DFT results

Within r2SCAN, Cu3Zn2S5 (space group No. 160) is found to have a contrast of the reflectance between polarisations at 555 nm of 2 points.
Within r2SCAN, Tb2ScSe3 (space group No. 164) is found to have a shear modulus of 37 GPa and a Young's modulus of 97 GPa.